DFT results

| formula | space group | case | theory | result |
|---|---|---|---|---|
| Hf2ZrN2 | R-3m | - | LDA | volume per atom 14 Å^3/atom |
| Hf3N | R-3c | dilute Sb solute | r²SCAN | E_sol(Sb_N) 2.60 eV; solution energy of Sb on the N site at saturation 4.19 eV; relaxation volume of Sb on the N site 27.6 Å^3 |
| Zn3InGaO6 | R3m | - | r²SCAN | rigidity modulus 54 GPa; elastic modulus (E) 147 GPa |
| ilmenite-type zinc metatitanate | - | - | HSE06 (on a learned potential's structures, which DFT didn't relax again where its forces were small, with any size correction from that potential's own relaxations, and in HSE06's lattice) | lowest barrier to long-range interstitial H migration with the HSE06 hybrid functional 0.686 eV |